crystal  symmetry  case  method  remark  result
TiTaGe₂Si₂  F222, no. 22  (110) surface plane, 6.3 Å thick layer  vdW-DF  -  density of states within about 0.2 eV of the Fermi energy 0.541 states/eV per atom
copper tin phosphide (CuSnP₂)  I4̄2d, no. 122  (110) surface plane, 7.9 Å thick layer  PBE  -  density of states within about 0.2 eV of the Fermi energy 0.474 states/eV per atom
Pt-Cu compound PtCu  -  slab model of the (112̄0) surface, slab thickness ca. 10 Å, Miller indices {110} in the underlying cubic lattice, Ni substitution at the outermost Cu positions  RPBE  -  density of states within about 0.2 eV of the Fermi energy 0.833 states/eV per atom; electron spin polarization in an energy window around EF -39.14 %; largest local magnetic moment (spin contribution) 0.812 μ_B
lithium rhodium arsenide (LiRh₂As)  Fm3̄m, no. 225  (110) surface plane, 8.3 Å thick layer  LDA  -  density of states within about 0.2 eV of the Fermi energy 0.541 states/eV per atom
B2 CuZn  -  (110) surface plane, 12.4 Å thick layer  PBEsol  doubtful  density of states within about 0.2 eV of the Fermi energy 0.295 states/eV per atom
CoPt  -  (001) film, about 9 Å thick ({10-10} on the underlying hexagonal axes), with Rh for the outermost Pt  PBEsol  -  density of states within about 0.2 eV of the Fermi energy 1.139 states/eV per atom; electron spin polarization in an energy window around EF -46.55 %; largest local magnetic moment (spin contribution) 2.021 μ_B
Pt-Cu-Al compound Pt₂CuAl₆  P3̄m1, no. 164  (101̄0) surface plane, 3.6 Å thick layer  PBEsol  -  density of states within about 0.2 eV of the Fermi energy 0.622 states/eV per atom
Ta  Pm3̄n, no. 223  (001) surface plane, 5.9 Å thick layer  PBE+rVV10L  -  density of states within about 0.2 eV of the Fermi energy 1.804 states/eV per atom
ordered In₀.₅Ga₀.₅Bi  P4̄m2, no. 115  (001) surface plane, 4.7 Å thick layer  PBE+D4  doubtful: the k-mesh, or the interpolation on it, may be too coarse  density of states within about 0.2 eV of the Fermi energy 0.225 states/eV per atom
beryllium cobalt silicide (BeCo₂Si)  Fm3̄m, no. 225  -  PBEsol  -  density of states within about 0.2 eV of the Fermi energy 0.388 states/eV per atom; mean Fermi speed 3.328 10⁵ m/s
Ta-Zr-Cu compound TaZrCu  I4mm, no. 107  -  PBEsol  -  density of states within about 0.2 eV of the Fermi energy 0.939 states/eV per atom
tantalum niobium silicide (Ta₂NbSi₆)  C222, no. 21  (001) surface plane, 19.7 Å thick layer  LDA  -  density of states within about 0.2 eV of the Fermi energy 0.568 states/eV per atom